Relaxed structures from a DFT study of interstitial Li at the threading edge (a-type) dislocation in AlN (P63mc)

They can include metastable forms and reference structures, such as a clean host or a free molecule. Learned potentials proposed many of the starting structures, and made any amorphous part.

The defect in the dipole's cell (Al340LiN340, charge -2, net moment 1 μB), relaxed in r2SCAN:
681
Lattice="26.4386 0 -0.0002 1.6211 26.9622 -0.0001 0 0 9.9566" pbc="T T T"
Al 19.932 21.846 0.015
N 8.984 9.064 1.828
N 25.105 16.392 1.849
N 23.611 18.937 1.773
N 20.866 19.081 1.82
N 24.427 21.892 1.807
N 22.186 0.138 1.9
N 18.912 0.169 1.905
N 25.51 0.284 1.895
N 15.575 0.377 1.906
N 2.391 0.46 1.896
N 5.698 0.626 1.9
N 12.256 0.584 1.904
N 8.975 0.689 1.904
N 20.564 2.813 1.899
N 23.797 2.832 1.899
N 17.323 2.894 1.904
N 0.641 2.956 1.899
N 3.958 3.129 1.901
N 14.017 3.082 1.907
N 7.315 3.329 1.905
N 10.662 3.31 1.908
N 19.008 5.517 1.899
N 22.18 5.482 1.897
N 25.366 5.529 1.898
N 15.806 5.634 1.906
N 2.159 5.662 1.902
N 5.458 5.88 1.911
N 12.522 5.855 1.914
N 8.975 6.259 1.939
N 20.657 8.193 1.889
N 23.717 8.192 1.888
N 17.617 8.284 1.891
N 26.771 8.284 1.888
N 3.335 8.47 1.885
N 14.629 8.461 1.889
N 11.755 8.742 1.866
N 6.21 8.761 1.862
N 22.19 10.895 1.878
N 25.174 10.948 1.879
N 19.211 10.962 1.881
N 1.686 11.121 1.881
N 16.271 11.137 1.884
N 4.589 11.374 1.877
N 13.37 11.369 1.88
N 7.486 11.62 1.865
N 10.48 11.616 1.866
N 20.717 13.627 1.868
N 23.67 13.609 1.865
N 17.799 13.815 1.878
N 26.599 13.772 1.872
N 3.062 14.022 1.878
N 14.891 14.033 1.881
N 5.989 14.233 1.876
N 11.97 14.234 1.878
N 8.981 14.304 1.876
N 22.198 16.258 1.85
N 19.305 16.473 1.863
N 1.545 16.68 1.873
N 16.403 16.706 1.878
N 4.484 16.877 1.878
N 13.467 16.888 1.881
N 7.472 16.979 1.881
N 10.481 16.982 1.882
N 26.404 19.334 1.861
N 17.98 19.369 1.87
N 2.915 19.52 1.873
N 15.024 19.544 1.881
N 5.927 19.637 1.882
N 8.971 19.682 1.885
N 12.014 19.651 1.885
N 19.843 21.972 1.852
N 27.557 22.101 1.864
N 4.252 22.242 1.882
N 16.761 22.152 1.876
N 7.395 22.331 1.889
N 10.529 22.347 1.891
N 13.654 22.284 1.89
N 22.179 24.356 1.906
N 18.719 24.649 1.906
N 25.594 24.572 1.889
N 2.474 24.766 1.888
N 15.417 24.848 1.899
N 5.736 24.915 1.893
N 8.964 24.995 1.897
N 12.179 24.974 1.898
Al 22.176 1.946 2.476
Al 18.933 1.975 2.479
Al 25.461 2.072 2.477
Al 2.332 2.244 2.479
Al 15.636 2.162 2.484
Al 5.665 2.423 2.48
Al 12.308 2.379 2.484
Al 8.986 2.497 2.482
Al 20.585 4.61 2.482
Al 23.779 4.629 2.481
Al 0.569 4.743 2.483
Al 17.385 4.69 2.485
Al 3.847 4.911 2.486
Al 14.128 4.868 2.489
Al 7.216 5.117 2.504
Al 10.781 5.092 2.512
Al 19.107 7.314 2.486
Al 22.185 7.279 2.484
Al 25.271 7.325 2.485
Al 1.903 7.45 2.488
Al 16.057 7.429 2.49
Al 4.904 7.64 2.491
Al 13.065 7.62 2.494
Al 7.725 7.941 2.499
Al 10.235 7.929 2.5
Al 20.681 9.989 2.483
Al 23.695 9.986 2.482
Al 17.691 10.085 2.486
Al 26.698 10.08 2.484
Al 3.219 10.266 2.484
Al 14.745 10.264 2.486
Al 6.119 10.532 2.482
Al 11.845 10.52 2.483
Al 8.983 10.761 2.481
Al 22.186 12.682 2.476
Al 25.17 12.736 2.477
Al 19.212 12.757 2.48
Al 1.676 12.916 2.479
Al 16.287 12.942 2.482
Al 4.585 13.161 2.481
Al 13.376 13.162 2.483
Al 7.501 13.369 2.485
Al 10.463 13.368 2.486
Al 20.697 15.411 2.471
Al 23.673 15.384 2.468
Al 17.801 15.62 2.479
Al 26.609 15.557 2.472
Al 3.067 15.817 2.477
Al 14.893 15.834 2.482
Al 6.002 16.007 2.483
Al 11.957 16.011 2.485
Al 8.98 16.075 2.485
Al 22.16 18.018 2.458
Al 25.087 18.154 2.457
Al 19.372 18.284 2.475
Al 1.493 18.478 2.469
Al 16.467 18.511 2.479
Al 4.448 18.662 2.478
Al 13.502 18.677 2.483
Al 7.461 18.76 2.481
Al 10.49 18.764 2.483
Al 23.382 20.57 2.47
Al 26.095 21.11 2.458
Al 18.269 21.16 2.464
Al 2.725 21.299 2.466
Al 15.187 21.329 2.478
Al 5.846 21.42 2.474
Al 12.083 21.436 2.479
Al 8.969 21.467 2.478
Al 20.32 23.618 2.482
Al 23.964 23.631 2.454
Al 17.02 23.912 2.474
Al 27.309 23.867 2.459
Al 4.14 24.022 2.469
Al 7.368 24.118 2.475
Al 10.569 24.134 2.478
Al 13.774 24.066 2.477
Al 22.159 26.2 2.47
Al 18.819 26.412 2.484
Al 25.499 26.356 2.469
Al 2.39 26.544 2.472
Al 15.499 26.629 2.48
Al 5.696 26.703 2.475
Al 8.969 26.79 2.477
Al 12.219 26.766 2.479
Li 20.833 20.698 2.818
N 23.165 20.655 4.222
N 7.694 7.852 4.35
N 8.982 10.73 4.338
N 20.683 15.369 4.348
N 23.677 15.364 4.345
N 22.129 17.997 4.322
N 25.069 18.151 4.327
N 18.929 2.004 4.392
N 22.181 1.972 4.389
N 25.465 2.101 4.386
N 15.633 2.191 4.395
N 2.335 2.275 4.388
N 12.299 2.411 4.399
N 5.668 2.451 4.394
N 8.984 2.522 4.397
N 20.587 4.624 4.387
N 23.781 4.645 4.385
N 17.386 4.707 4.39
N 0.568 4.763 4.386
N 3.843 4.934 4.391
N 14.129 4.889 4.396
N 7.227 5.147 4.399
N 10.755 5.13 4.403
N 19.112 7.31 4.379
N 22.187 7.277 4.378
N 25.269 7.324 4.377
N 1.89 7.444 4.375
N 16.069 7.418 4.379
N 4.872 7.616 4.369
N 13.094 7.594 4.373
N 10.266 7.84 4.352
N 20.68 9.973 4.372
N 23.699 9.973 4.371
N 17.684 10.063 4.374
N 26.704 10.065 4.371
N 3.225 10.246 4.371
N 14.738 10.239 4.375
N 6.123 10.503 4.361
N 11.839 10.489 4.364
N 19.199 12.726 4.366
N 22.187 12.659 4.362
N 25.181 12.717 4.363
N 1.693 12.894 4.367
N 16.268 12.91 4.372
N 4.601 13.137 4.368
N 13.358 13.134 4.371
N 7.509 13.348 4.359
N 10.453 13.345 4.361
N 26.622 15.539 4.357
N 17.777 15.577 4.367
N 3.082 15.794 4.366
N 14.871 15.804 4.371
N 6.011 15.99 4.367
N 11.943 15.992 4.37
N 8.977 16.06 4.368
N 19.32 18.217 4.358
N 1.493 18.457 4.357
N 16.435 18.481 4.367
N 4.45 18.65 4.369
N 13.484 18.661 4.374
N 7.459 18.752 4.373
N 10.482 18.756 4.375
N 18.195 21.142 4.356
N 26.057 21.108 4.369
N 2.717 21.301 4.374
N 15.16 21.331 4.382
N 5.843 21.424 4.378
N 12.071 21.439 4.382
N 8.963 21.471 4.38
N 20.381 23.654 4.394
N 23.96 23.661 4.376
N 17.012 23.945 4.392
N 27.308 23.888 4.376
N 4.14 24.042 4.381
N 7.367 24.134 4.384
N 13.766 24.088 4.389
N 10.564 24.15 4.386
N 22.16 26.242 4.392
N 18.821 26.437 4.397
N 25.504 26.39 4.384
N 2.393 26.576 4.384
N 5.699 26.73 4.387
N 15.49 26.664 4.394
N 8.968 26.813 4.39
N 12.213 26.792 4.392
Al 5.444 5.888 4.946
Al 12.539 5.859 4.95
Al 8.982 6.312 4.868
Al 22.171 16.282 4.946
Al 23.521 18.996 4.926
Al 26.364 19.313 4.949
Al 24.304 21.856 4.945
Al 18.903 0.179 4.963
Al 22.177 0.151 4.959
Al 25.502 0.304 4.962
Al 15.587 0.38 4.971
Al 2.387 0.484 4.965
Al 5.699 0.645 4.966
Al 12.263 0.598 4.969
Al 8.979 0.703 4.967
Al 20.562 2.822 4.966
Al 23.795 2.847 4.964
Al 17.323 2.906 4.967
Al 0.637 2.977 4.965
Al 14.023 3.097 4.968
Al 3.955 3.153 4.965
Al 10.665 3.331 4.962
Al 7.316 3.351 4.96
Al 19.012 5.522 4.968
Al 22.18 5.489 4.967
Al 25.361 5.54 4.965
Al 15.818 5.64 4.965
Al 2.146 5.674 4.962
Al 20.658 8.192 4.971
Al 23.715 8.192 4.97
Al 17.622 8.278 4.972
Al 26.765 8.282 4.97
Al 14.638 8.447 4.974
Al 3.327 8.458 4.971
Al 6.213 8.726 4.963
Al 11.753 8.708 4.965
Al 8.984 9.005 4.951
Al 22.188 10.892 4.97
Al 25.175 10.944 4.97
Al 19.206 10.954 4.972
Al 1.691 11.109 4.971
Al 16.266 11.123 4.972
Al 13.362 11.349 4.972
Al 4.599 11.354 4.97
Al 7.497 11.593 4.97
Al 10.47 11.589 4.97
Al 20.708 13.624 4.967
Al 23.666 13.612 4.965
Al 17.791 13.804 4.97
Al 26.603 13.765 4.966
Al 3.074 14.005 4.968
Al 14.883 14.018 4.97
Al 6.001 14.215 4.971
Al 11.961 14.217 4.972
Al 8.983 14.291 4.971
Al 25.087 16.4 4.957
Al 19.306 16.476 4.967
Al 1.544 16.665 4.961
Al 16.407 16.696 4.966
Al 4.487 16.862 4.97
Al 13.467 16.875 4.973
Al 7.476 16.969 4.972
Al 10.482 16.973 4.973
Al 20.818 19.237 5.002
Al 18.003 19.362 4.952
Al 2.895 19.507 4.966
Al 15.038 19.536 4.973
Al 5.921 19.631 4.971
Al 12.02 19.645 4.974
Al 8.972 19.679 4.973
Al 19.971 21.741 5.039
Al 16.792 22.144 4.981
Al 27.517 22.098 4.966
Al 4.238 22.247 4.967
Al 7.392 22.337 4.97
Al 13.666 22.285 4.974
Al 10.535 22.351 4.972
Al 22.13 24.374 4.951
Al 18.764 24.6 4.978
Al 25.568 24.582 4.953
Al 2.46 24.783 4.962
Al 5.733 24.931 4.966
Al 15.436 24.856 4.971
Al 8.968 25.007 4.968
Al 12.188 24.984 4.97
N 11.755 8.742 6.844
N 6.21 8.76 6.84
N 8.984 9.064 6.806
N 7.486 11.62 6.843
N 10.48 11.616 6.844
N 20.716 13.626 6.846
N 23.672 13.605 6.842
N 22.202 16.234 6.809
N 25.097 16.403 6.833
N 23.591 18.981 6.783
N 26.395 19.326 6.831
N 18.005 19.374 6.84
N 24.224 21.826 6.848
N 22.184 0.138 6.878
N 18.911 0.175 6.883
N 25.504 0.276 6.874
N 15.575 0.379 6.884
N 2.388 0.456 6.875
N 5.697 0.624 6.879
N 12.256 0.583 6.883
N 8.975 0.688 6.883
N 20.565 2.814 6.878
N 23.797 2.831 6.877
N 17.323 2.896 6.883
N 0.64 2.953 6.877
N 3.957 3.128 6.879
N 14.016 3.083 6.885
N 7.314 3.328 6.884
N 10.662 3.31 6.886
N 19.008 5.517 6.878
N 22.181 5.482 6.875
N 25.366 5.529 6.876
N 15.806 5.635 6.884
N 2.158 5.661 6.88
N 5.458 5.88 6.889
N 12.522 5.856 6.893
N 8.975 6.258 6.918
N 20.657 8.193 6.867
N 23.718 8.192 6.866
N 17.617 8.285 6.869
N 26.771 8.284 6.867
N 3.335 8.47 6.864
N 14.629 8.462 6.868
N 22.19 10.894 6.857
N 25.175 10.947 6.857
N 19.211 10.963 6.859
N 1.685 11.122 6.859
N 16.273 11.14 6.864
N 4.589 11.374 6.856
N 13.371 11.37 6.858
N 17.805 13.824 6.859
N 26.597 13.776 6.851
N 3.062 14.023 6.857
N 14.893 14.035 6.859
N 5.989 14.233 6.854
N 11.971 14.235 6.856
N 8.981 14.305 6.854
N 19.327 16.501 6.852
N 1.544 16.681 6.851
N 16.409 16.71 6.855
N 4.483 16.877 6.856
N 13.47 16.888 6.86
N 7.472 16.979 6.859
N 10.482 16.982 6.86
N 20.956 19.172 6.882
N 2.907 19.517 6.852
N 15.035 19.542 6.861
N 5.924 19.636 6.86
N 12.017 19.65 6.865
N 8.971 19.682 6.864
N 19.888 21.977 6.867
N 16.787 22.141 6.874
N 27.494 22.081 6.861
N 4.235 22.237 6.864
N 7.39 22.329 6.868
N 10.53 22.346 6.871
N 13.66 22.282 6.872
N 22.163 24.373 6.882
N 25.573 24.549 6.867
N 18.723 24.655 6.886
N 2.463 24.756 6.868
N 15.421 24.845 6.879
N 5.732 24.912 6.872
N 8.963 24.994 6.875
N 12.18 24.972 6.877
Al 20.701 15.408 7.449
Al 23.676 15.376 7.444
Al 26.604 15.565 7.449
Al 22.183 17.971 7.418
Al 25.063 18.181 7.428
Al 19.427 18.341 7.442
Al 1.48 18.48 7.447
Al 25.961 21.078 7.419
Al 18.353 21.152 7.436
Al 2.691 21.294 7.443
Al 20.334 23.615 7.447
Al 23.916 23.611 7.429
Al 17.033 23.906 7.448
Al 27.289 23.853 7.44
Al 4.133 24.018 7.448
Al 22.155 26.206 7.447
Al 25.491 26.342 7.446
Al 22.177 1.945 7.454
Al 18.932 1.978 7.457
Al 25.458 2.067 7.455
Al 2.331 2.241 7.457
Al 15.635 2.163 7.461
Al 5.665 2.422 7.459
Al 12.309 2.378 7.462
Al 8.986 2.496 7.46
Al 20.585 4.611 7.46
Al 23.779 4.628 7.459
Al 0.569 4.742 7.461
Al 17.385 4.691 7.463
Al 3.847 4.91 7.464
Al 14.128 4.868 7.467
Al 7.216 5.116 7.482
Al 10.781 5.092 7.49
Al 19.107 7.315 7.465
Al 22.185 7.279 7.462
Al 25.271 7.325 7.463
Al 1.903 7.449 7.467
Al 16.057 7.429 7.469
Al 4.904 7.64 7.469
Al 13.065 7.621 7.472
Al 7.725 7.941 7.477
Al 10.235 7.93 7.478
Al 20.681 9.989 7.461
Al 23.695 9.986 7.46
Al 17.691 10.085 7.464
Al 26.698 10.079 7.462
Al 3.218 10.266 7.462
Al 14.746 10.266 7.464
Al 6.119 10.532 7.46
Al 11.846 10.521 7.461
Al 8.983 10.761 7.459
Al 22.186 12.681 7.454
Al 25.171 12.734 7.455
Al 19.212 12.757 7.458
Al 1.675 12.918 7.458
Al 16.291 12.947 7.46
Al 4.585 13.161 7.46
Al 13.378 13.163 7.461
Al 7.502 13.37 7.464
Al 10.464 13.368 7.464
Al 17.814 15.637 7.454
Al 3.065 15.818 7.456
Al 14.899 15.836 7.458
Al 6.001 16.007 7.461
Al 11.96 16.012 7.463
Al 8.981 16.075 7.463
Al 16.491 18.516 7.451
Al 4.443 18.663 7.455
Al 13.51 18.677 7.46
Al 7.459 18.76 7.46
Al 10.492 18.765 7.461
Al 22.85 20.549 7.453
Al 15.203 21.327 7.453
Al 5.837 21.419 7.452
Al 12.087 21.436 7.458
Al 8.967 21.467 7.457
Al 7.366 24.116 7.454
Al 10.569 24.134 7.456
Al 13.778 24.065 7.455
Al 18.819 26.415 7.457
Al 2.385 26.537 7.45
Al 15.501 26.627 7.457
Al 5.694 26.7 7.453
Al 8.968 26.789 7.456
Al 12.22 26.765 7.457
N 4.872 7.616 9.347
N 10.266 7.84 9.33
N 7.694 7.852 9.328
N 23.699 9.973 9.349
N 26.705 10.064 9.349
N 3.225 10.246 9.349
N 6.123 10.503 9.339
N 11.839 10.489 9.342
N 8.982 10.73 9.316
N 19.198 12.726 9.344
N 22.188 12.657 9.34
N 25.184 12.714 9.341
N 1.694 12.894 9.345
N 16.269 12.913 9.35
N 4.601 13.137 9.346
N 13.359 13.135 9.349
N 7.509 13.348 9.338
N 10.453 13.345 9.339
N 20.688 15.366 9.329
N 23.682 15.354 9.324
N 26.623 15.539 9.334
N 17.782 15.587 9.341
N 3.082 15.794 9.345
N 14.874 15.806 9.349
N 6.011 15.99 9.345
N 11.944 15.992 9.348
N 8.978 16.06 9.346
N 22.16 17.95 9.284
N 19.342 18.24 9.319
N 25.073 18.154 9.3
N 1.49 18.458 9.338
N 16.451 18.484 9.344
N 4.45 18.65 9.347
N 23 20.657 9.293
N 18.256 21.133 9.343
N 26.019 21.093 9.326
N 2.707 21.298 9.348
N 18.929 2.006 9.371
N 22.181 1.973 9.367
N 25.465 2.1 9.364
N 15.632 2.192 9.373
N 2.334 2.274 9.366
N 12.3 2.41 9.377
N 5.668 2.451 9.373
N 8.984 2.522 9.375
N 20.587 4.625 9.365
N 23.781 4.645 9.363
N 17.386 4.707 9.369
N 0.568 4.762 9.364
N 3.842 4.933 9.369
N 14.129 4.889 9.374
N 7.226 5.147 9.378
N 10.755 5.13 9.381
N 19.112 7.31 9.357
N 22.187 7.277 9.356
N 25.269 7.324 9.355
N 1.89 7.443 9.353
N 16.069 7.418 9.357
N 13.094 7.595 9.351
N 20.68 9.973 9.35
N 17.684 10.063 9.352
N 14.738 10.24 9.353
N 13.489 18.661 9.352
N 7.46 18.753 9.351
N 10.484 18.756 9.353
N 15.178 21.327 9.357
N 5.84 21.424 9.355
N 12.077 21.438 9.36
N 8.964 21.471 9.358
N 20.382 23.661 9.38
N 23.946 23.663 9.353
N 17.02 23.943 9.368
N 27.3 23.885 9.355
N 4.137 24.041 9.359
N 7.366 24.134 9.362
N 10.566 24.149 9.364
N 13.769 24.085 9.367
N 22.159 26.243 9.373
N 18.822 26.444 9.374
N 25.501 26.387 9.36
N 2.392 26.573 9.361
N 5.699 26.729 9.365
N 15.492 26.663 9.372
N 8.968 26.812 9.368
N 12.214 26.791 9.37
Al 8.982 6.312 9.846
Al 18.904 0.183 9.943
Al 22.178 0.152 9.937
Al 25.501 0.303 9.939
Al 15.586 0.384 9.949
Al 2.386 0.483 9.943
Al 5.698 0.645 9.944
Al 12.264 0.597 9.947
Al 8.979 0.703 9.945
Al 20.562 2.823 9.944
Al 23.795 2.847 9.942
Al 17.323 2.908 9.946
Al 0.637 2.977 9.943
Al 14.023 3.098 9.946
Al 3.955 3.152 9.942
Al 10.665 3.331 9.94
Al 7.316 3.351 9.938
Al 19.012 5.522 9.946
Al 22.18 5.489 9.945
Al 25.361 5.54 9.943
Al 15.818 5.641 9.943
Al 2.146 5.673 9.94
Al 5.444 5.888 9.924
Al 12.539 5.86 9.928
Al 20.658 8.192 9.949
Al 23.715 8.192 9.948
Al 26.766 8.281 9.948
Al 3.327 8.458 9.949
Al 6.214 8.726 9.941
Al 11.753 8.708 9.944
Al 8.984 9.005 9.929
Al 22.188 10.89 9.948
Al 25.177 10.942 9.948
Al 1.692 11.109 9.948
Al 16.266 11.124 9.95
Al 13.362 11.35 9.95
Al 4.6 11.354 9.948
Al 7.497 11.593 9.948
Al 10.471 11.589 9.948
Al 20.708 13.62 9.946
Al 23.669 13.605 9.944
Al 17.793 13.808 9.945
Al 26.603 13.765 9.943
Al 3.074 14.005 9.946
Al 14.883 14.018 9.949
Al 6.001 14.215 9.949
Al 8.983 14.291 9.949
Al 22.181 16.259 9.943
Al 25.089 16.4 9.929
Al 19.312 16.481 9.936
Al 1.545 16.665 9.939
Al 16.408 16.697 9.945
Al 4.488 16.863 9.947
Al 23.524 18.991 9.874
Al 20.867 19.147 9.935
Al 26.362 19.313 9.925
Al 18.015 19.354 9.944
Al 2.895 19.507 9.943
Al 15.045 19.533 9.949
Al 5.921 19.631 9.949
Al 24.282 21.84 9.857
Al 16.808 22.14 9.941
Al 27.499 22.09 9.919
Al 4.233 22.245 9.941
Al 7.392 22.336 9.947
Al 10.538 22.35 9.949
Al 13.675 22.282 9.95
Al 22.144 24.378 9.935
Al 25.563 24.58 9.931
Al 2.457 24.78 9.939
Al 5.732 24.93 9.944
Al 15.438 24.854 9.948
Al 8.968 25.007 9.946
Al 12.19 24.982 9.948
Al 17.622 8.278 9.951
Al 14.638 8.447 9.952
Al 19.206 10.954 9.95
Al 11.961 14.217 9.951
Al 13.468 16.875 9.95
Al 7.476 16.97 9.95
Al 10.482 16.973 9.951
Al 12.023 19.644 9.952
Al 8.974 19.678 9.951
Al 18.754 24.621 9.954
